DFT results

In2GaAs2Sb (Imm2), (010) surface, 12.9 Å film
functional: DFT-LDA
remark: doubtful: it includes the strain energy of another functional's geometry
E$_{surf}$: 0.68 J/m^2